Simulation summary

Formula  Symmetry  Method  Result
Rb2ZnBr4  Pnma  r²SCAN+rVV10  field gradient Vzz (Zn) 0.76 ×10²¹ V/m²; field gradient's asymmetry (Zn) 0.85; quadrupole coupling size (Zn) 2.26 MHz; highest NQR line (Zn) 0.612 MHz
Sc6Sn2CO  Fm-3m  r2SCAN  elastic constant (C11) 200 GPa; elastic constant (C12) 59.2 GPa; elastic constant (C44) 76.0 GPa
NbV  Pm-3m  r2SCAN  plasma frequency 6.57 eV; rms Fermi velocity 4.00 ×10⁵ m/s; resistivity times mean free path 5.06 ×10⁻¹⁶ Ω m²
C7H14ClNS2Sn  P-1  r²SCAN+rVV10  elastic constant (C44) 6.1 GPa; elastic constant (C55) 5.9 GPa; elastic constant (C66) 6.6 GPa; elastic constant (C14) 2.4 GPa; elastic constant (C15) 1.2 GPa; elastic constant (C16) 2.1 GPa